Computed values

Ag16PbCd8Ge7S32 (space group P1)
functional: r²SCANh
V/N: 23.3 Å³ per atom

Rb11Na6MoBi5Cl (space group No. 157)
functional: r²SCAN+rVV10
V/N: 43.4 Å³ per atom

Ag2Ta4O11 (space group No. 167)
functional: r²SCAN+rVV10
V/N: 12.0 Å³ per atom

Ni13Pd4Zn2In5N4 (space group P4/mmm)
functional: r2SCAN
V/N: 12.2 Å³ per atom